DFT results

| Compound | Symmetry | Method | Result |
|---|---|---|---|
| barium tantalum oxide (BaTaO₃) | Pm3̄m, no. 221 | MACE-MPA-0 (machine-learned potential) | polycrystalline P-wave velocity 5.481 km s⁻¹; v_t (polycrystal) 2.894 km s⁻¹; Debye temperature Θ_D from the average sound velocity 398.4 K |
| RhCo₂ intermetallic | P3̄m1, no. 164 | GGA-PBE | formation energy from the elements 0.07 eV atom⁻¹ |